Calculated properties

With PBEsol on HSE06 geometries, we obtain for the Al–Cr complex (Al_{Si}–Cr_{i}) in elemental silicon (charge +1, spin 2, about Cs symmetry, nucleus: Si with 3 Si at 2.34 to 2.39 Å, 1 Al at 2.47 Å and 1 Cr at 2.75 Å, 2.75 Å from the atom with the most spin) (remark: the isotropic part lacks core polarization) a ²⁹Si a_iso of -1.03 MHz and an A_dip(²⁹Si) (A∥ = A_iso + 2A_dip) of -2.51 MHz.